GFN1-xTB (tight binding) run on Ti4HfC4 (#87) finished: Hill shear modulus = 96.03 GPa, Young's modulus (Voigt–Reuss–Hill average) = 247.8 GPa, elastic stiffness constant C11 = 315.9 GPa, elastic stiffness constant C12 = 111.5 GPa, elastic stiffness constant C13 = 137.4 GPa, elastic stiffness constant C33 = 382.2 GPa
DFT (PBEsol) run on PbSnSSe (#160) finished: Hill shear modulus = 32.09 GPa, Young's modulus (Voigt–Reuss–Hill average) = 81.05 GPa, elastic stiffness constant C11 = 97.56 GPa, elastic stiffness constant C12 = 29.19 GPa, elastic stiffness constant C13 = 44.23 GPa, elastic stiffness constant C33 = 82.23 GPa
MACE-MPA-0 (machine-learned potential) run on Ta2SiP3 (#115) finished: Hill shear modulus = 81.87 GPa, Young's modulus (Voigt–Reuss–Hill average) = 209.8 GPa, elastic stiffness constant C11 = 238.5 GPa, elastic stiffness constant C12 = 114.0 GPa, elastic stiffness constant C13 = 111.0 GPa, elastic stiffness constant C33 = 296.8 GPa
MACE-MPA-0 (machine-learned potential) run on Na2AgPO4 (#121) finished: Hill shear modulus = 17.72 GPa, Young's modulus (Voigt–Reuss–Hill average) = 48.37 GPa, elastic stiffness constant C11 = 88.66 GPa, elastic stiffness constant C12 = 52.74 GPa, elastic stiffness constant C13 = 46.21 GPa, elastic stiffness constant C33 = 73.24 GPa
SevenNet-l3i5 (machine-learned potential) run on BaSrAuZn (#160) finished: Hill shear modulus = 5.17 GPa, Young's modulus (Voigt–Reuss–Hill average) = 13.65 GPa, elastic stiffness constant C11 = 55.54 GPa, elastic stiffness constant C12 = 30.63 GPa, elastic stiffness constant C13 = 1.67 GPa, elastic stiffness constant C33 = 5.26 GPa
PET-OMat-S (machine-learned potential) run on InGaAl2Sb3As (Cm) finished: Hill shear modulus = 26.85 GPa, Young's modulus (Voigt–Reuss–Hill average) = 67.85 GPa, ν (Hill average) = 0.264, estimated Vickers hardness (empirical correlation) = 4.054 GPa, longitudinal sound velocity vl (polycrystalline) = 4.207 km s⁻¹, polycrystalline transverse sound velocity = 2.384 km s⁻¹
PET-OMAD-S (machine-learned potential) run on Sr2RuH6 (#225) finished: Hill shear modulus = 30.13 GPa, Young's modulus (Voigt–Reuss–Hill average) = 74.84 GPa, elastic stiffness constant C11 = 96.60 GPa, elastic stiffness constant C12 = 24.24 GPa, elastic stiffness constant C44 = 26.65 GPa, ν (Hill average) = 0.242
PET-OMAD-S (machine-learned potential) run on InSiCN (P3m1) finished: Hill shear modulus = 100.5 GPa, Young's modulus (Voigt–Reuss–Hill average) = 251.7 GPa, elastic stiffness constant C11 = 298.8 GPa, elastic stiffness constant C12 = 100.1 GPa, elastic stiffness constant C13 = 79.00 GPa, elastic stiffness constant C33 = 418.8 GPa
MACE-MPA-0 (machine-learned potential) run on HfMo2CN2 (#107) finished: Hill shear modulus = 125.3 GPa, Young's modulus (Voigt–Reuss–Hill average) = 334.1 GPa, elastic stiffness constant C11 = 506.9 GPa, elastic stiffness constant C12 = 318.6 GPa, elastic stiffness constant C13 = 199.6 GPa, elastic stiffness constant C33 = 556.4 GPa
PET-OMat-S (machine-learned potential) run on Ir2CuNi (#119) finished: Hill shear modulus = 97.53 GPa, Young's modulus (Voigt–Reuss–Hill average) = 257.8 GPa, elastic stiffness constant C11 = 314.0 GPa, elastic stiffness constant C12 = 198.4 GPa, elastic stiffness constant C13 = 196.3 GPa, elastic stiffness constant C33 = 363.2 GPa
MACE-MPA-0 (machine-learned potential) run on Mn6GaSn2Si3 (#65) finished: Hill shear modulus = 34.08 GPa, Young's modulus (Voigt–Reuss–Hill average) = 89.96 GPa, highest zone-center phonon frequency of the computed cell = 273.6 1/cm, ν (Hill average) = 0.320, longitudinal sound velocity vl (polycrystalline) = 4.237 km s⁻¹, polycrystalline transverse sound velocity = 2.181 km s⁻¹
PET-OMAD-S (machine-learned potential) run on LuIn6GaN8 (#156) finished: Hill shear modulus = 51.15 GPa, Young's modulus (Voigt–Reuss–Hill average) = 136.2 GPa, elastic stiffness constant C11 = 207.6 GPa, elastic stiffness constant C12 = 102.6 GPa, elastic stiffness constant C13 = 92.49 GPa, elastic stiffness constant C33 = 220.6 GPa